Calculated properties

Sr2Ca4TeSe5 [C2/m] by optB88-vdW (remark: doubtful: it includes the strain energy of another functional's geometry) -> ΔE_mix vs. P-3m1 SrCa2Te3 and P-3m1 SrCa2Se3 11.54 meV per atom